Compound; System; Theory; Remark; C 1s core-level binding energy (CLBE, from the surface's pre-adsorption vacuum level, aligned to one measured peak) [eV]
monoclinic HfO2(-111) hydroxylated to 2.3 bridged and 2.3 terminal OH groups/nm²; "C atom (bonded to H, 2 C and Hf; one of 10 alike) of intact adsorbed HfCp2Me2, coverage 0.76 × 10¹⁴ cm⁻²"; r²SCAN ΔSCF on r²SCAN+rVV10 geometries; its lab check passed, but had no case like this; 290.05
α-cristobalite SiO2(101) slab with single (Q3) silanols at a coverage of 4.9 nm⁻²; "C atom (in C2H6GaO3; bonded to 3 H and Ga) of the adsorbed product of the step O-GaMe2* + O3 → O-GaMe(OOOMe)* (earlier: GaMe3 binds at O-H and loses Me as CH4), coverage 0.61 × 10¹⁴ cm⁻²"; HSE06 ΔSCF on r²SCAN+rVV10 geometries; "its lab check passed, but had no case like this; the product may have lower forms"; 289.85